Simulation summary

r2SCAN+rVV10 predicts that a surface Mo atom (bonded to H, O and 10 Mo, and to O of the adsorbate; 1.1 Å below the adsorbate-free surface's top heavy atom) beside reacted acetylacetone (enol) (split into C5H7O2 (on Mo) and H (on Mo)) on Mo(110) surface with a 1/2 ML (2×1) oxygen overlayer in threefold sites (0.89 nm⁻² coverage) (remark: other products may be lower) has a length of the Mo–H bond of 2.07 angstrom, a length of the Mo–O bond of 2.08 angstrom, a min. Mo-Mo bond distance of 2.69 angstrom, a longest Mo–Mo bond of 3.20 angstrom and a r(Mo_surf–O_ads) of 2.17 angstrom.
harmonic transition-state theory on optB88-vdW//rev-vdW-DF2 gives CH3N(CH3)CH2CHN(CH3)CH3(ads) → CH3N(CH3)CH2CN(CH3)CH3(ads) + H(ads) on NiAl(110) with mixed Al/Ni termination (remark: the same calculation in rev-vdW-DF2 missed its lab check on barriers) a log10 of the forward rate constant in s⁻¹ at 200 °C of 4.2, a log10 of the forward rate constant in s⁻¹ at 300 °C of 5.8, a log10 of the forward rate constant in s⁻¹ at 400 °C of 6.9 and a base-10 logarithm of the per-site reverse rate constant in s⁻¹ at 300 °C and unit coverages of 6.9.
LAK + Boltzmann transport with a constant relaxation time predicts that RhSi in Pnma (r2SCAN structure, axes b < a < c) (remark: the same calculation in r2SCAN missed its lab check on Hall coefficients for a constant mean free path; the mean Hall coefficient's sign depends on the scattering that is assumed; so anisotropic that a polycrystal's value can lie far from the mean) has an ordinary RH at 295 K (H ∥ a, low-field limit, negative if electron-like) of 2.43 ×10⁻¹⁰ m³/C, an ordinary low-field Hall coefficient RH for B ∥ b at 295 K (negative for electrons) of 0.759 ×10⁻¹⁰ m³/C, a normal Hall coefficient at 295 K in a weak magnetic field parallel to c (negative for n-type conduction) of 4.08 ×10⁻¹⁰ m³/C and an ordinary ⟨RH⟩ (295 K, B → 0, orientation average) of 2.42 ×10⁻¹⁰ m³/C.
optB88-vdW//rev-vdW-DF2 predicts that the reaction CH3CH(CH3)NC(CH2)NCH(CH3)CH3* → CH3CH(CH3)NCCH2* + CH3CH(CH3)N* on Si-terminated CoSi2(111) (remark: the same calculation in rev-vdW-DF2 missed its lab check) has a forward barrier Ea,fwd, referenced to the adsorbed reactant of 0.95 eV.
r2SCAN meta-GGA gives Li on Zn's site next to Mg on Zn's site in InGaZnO4 in P2/m (Ga and Zn ordered in rows, charge -1) an O Bader charge (one atom, 1.4 Å from the defect center) of -1.37 e, an O Bader charge (one atom, 1.6 Å from the defect center) of -1.38 e, an O Bader charge (mean of 2 atoms, 2.7 Å from defect centre) of -1.33 e, an O Bader charge (mean of 2 atoms, 2.8 Å from defect centre) of -1.38 e, a Ga Bader charge (mean of 4 atoms, 2.8 Å from defect centre) of 1.92 e and an O Bader charge (one atom, 3.3 Å from the defect center) of -1.29 e.
optB88-vdW//rev-vdW-DF2 predicts that the reaction Co(tmeda)(C2H5)Cl* → Co(tmeda)(C2H4)Cl* + H* on Al/Co-terminated CoAl(110) (tmeda: tetramethylethylenediamine) (remark: this method puts whole depositions too far uphill; the program warned about an electronic state; a pose with a barely broken bond is lower) has a surface reaction energy ΔE, each adsorbate in its own cell of -1.07 eV.
r2SCAN (VASP) gives calcium replacing gold at the intrinsic stacking fault on the (111) plane in cubic Au in Fm-3m (relative to the bulk site) (remark: not checked against measurements) a site energy at 1.2 Å from the fault center (hexagonal stacking) of -0.044 eV, a segregation energy in a cubic-stacked layer 3.6 Å from the fault centre of -0.027 eV, a segregation energy in a cubic-stacked layer 6.0 Å from the fault centre of -0.001 eV and a segregation energy in a cubic-stacked layer 10.7 Å from the fault centre of 0.001 eV.
optB88-vdW//r2SCAN+rVV10 gives the reaction C4H9S* + H2 → BuSH + H* at a full inhibitor layer of butanethiol (bound by BuSH + OH* → C4H9S* + H2O; 2.7 per nm²) on amorphous TiO2 with 4.1 OH per 100 Å² of surface (1.46 nm² surface unit cell) (remark: r2SCAN+rVV10 missed its lab check on layers' densities and losses; one patch of a glass that a learned potential made) an activation barrier relative to the adsorbed state of 1.06 eV, a transition-state energy relative to the separated reactants of 0.91 eV, a reaction energy from the separated reactants to the adsorbed products of 0.74 eV, a reaction energy from the separated reactants to the separated products of 1.97 eV and a desorption energy of the gaseous by-product of 1.23 eV.
r2SCAN on HSE06 geometries gives Al on N's site in wurtzite AlN in P63mc (charge +1, spin 3/2, about C3v symmetry, nucleus: Al with 4 N at 1.87 to 1.90 Å, 4.91 Å from the atom with the most spin, mean of 6 alike) a net spin within the atom's Voronoi cell of 0.007 electrons.
ωB97X-D3(BJ) gives gaseous ZrOI2 (name: diiodooxozirconium) a zero-point vibrational energy of 0.110 eV.
r2SCAN on r2SCAN+rVV10 geometries gives intact adsorbed iPrOH on Ge(100)-p(2×2) (clean, buckled dimers) (0.78 nm⁻² coverage) an adsorbate-induced vacuum level shift relative to the adsorbate-free surface of -0.56 eV.
r2SCAN+rVV10 gives the ligand transfer F* + AlCl(CH3)2 → Cl* + AlF(CH3)2, which hands Cl to a top La atom (originally bonded to 9 F) on LaF3(0001) surface (surface unit cell of 1.33 nm²) a Cl-La distance of the newly formed bond in the product of 2.92 angstrom.